Calculated properties

PBE predicts that Rb2LaLuS4 (C2/m) has a ⟨d⟩ from the Rb site to its 6 NNs of 3.368 angstrom.